Simulation summary

- vacancy on an O site in a stack of amorphous HfO<sub>2</sub> with TiN(001) electrodes on both sides, N = 8.6×10¹³ cm⁻², a-HfO<sub>2</sub> site coordinated to 3 Hf, 7.2 Å from the electrode's outermost plane at interface 2: HSE (remark: one site in one model; only metastable here; another charge is nearly as low) charge state at the electrode Fermi level 0.00 e, defect-to-electrode electron transfer (Bader charge analysis) 0.05, closest Hf-Hf approach across the vacancy 3.09 Å